Simulation summary

At the ωB97M-V/SMD//B3LYP-D4 with no outer waters level, [Cd(C2H8N2)(OH)(H2O)2]⁺ in aqueous solution (distorted trigonal bipyramidal, singlet, ligand bound by 2 amine N; ligand, in any protonation state: ethylenediamine) shows a lowest Wiberg bond order from Cd to the ligand's amine N of 0.15, a highest Wiberg bond order from Cd to the ligand's amine N of 0.17, a Wiberg bond order from Cd to hydroxide of 0.27, a lowest Wiberg bond order from Cd to water of 0.06 and a highest Wiberg bond order from Cd to water of 0.07.